Calculated properties

Q: What does r2SCAN give for the calcium yttrium oxide Ca$_{3}$YO$_{4}$ (space group No. 12)?
A: The magnetization M is 0.0 Bohr magnetons per atom.

Task: estimate the r2SCAN result for a (211) slab of barium nickel phosphide BaNi$_{2}$P$_{4}$ (space group No. 71) (without spin polarization).
Answer: E$_{vac}$ − E$_{F}$ 3.9 eV